With HSE06, we obtain for a pair made of S incorporated on the O sublattice and an interstitial Cu atom (S_O–Cu_i) in baddeleyite-type HfO2 (charge 0, spin 1/2, on the O site with 3 Hf at a mean 2.08 Å, about C1 symmetry, nucleus: O with 4 Hf at 2.14 to 2.28 Å, 3.01 Å from the atom with the most spin) (remark: this charge is never the stable one) a Np↑ − Np↓ in the atom's PAW sphere of 0.030 electrons.
Calculations on a pair made of Si incorporated on the Hf sublattice and Si incorporated on the Hf sublattice (Si_Hf–Si_Hf) in ZrHfO4 in #7 (polar orthorhombic phase, Hf and Zr in alternate (001) planes, charge +1, spin 1/2, about C1 symmetry, nucleus: O with 1 Si at 1.81 Å and 2 Zr at 2.33 to 2.66 Å, with the most spin) with HSE06 (remark: a lower, rearranged state exists) yield a Np↑ − Np↓ in the atom's PAW sphere of 0.604 electrons.
Calculations on a pair made of Ga incorporated on the Al sublattice and Si incorporated on the Al sublattice (Ga_Al–Si_Al) in alpha-Al2O3 in #167 (charge 0, spin 1/2, about C3 symmetry, nucleus: O with 4 Al at 1.86 to 2.00 Å, 3.09 Å from the atom with the most spin, mean of 3 alike) with HSE06 (remark: this charge is never the stable one) yield a Np↑ − Np↓ in the atom's PAW sphere of 0.001 electrons.
With HSE06, we obtain for a pair made of F incorporated on the O sublattice and Li incorporated on the Ga sublattice (F_O–Li_Ga) in β-Ga2O3 (charge +1, spin 1, on the Ga site with 4 O at a mean 1.84 Å and the O site with 3 Ga at a mean 1.91 Å, about Cs symmetry, nucleus: O with 3 Ga at 1.85 to 2.00 Å, 2.48 Å from the atom with the most spin, mean of 2 alike) a Np↑ − Np↓ in the atom's PAW sphere of 0.126 electrons.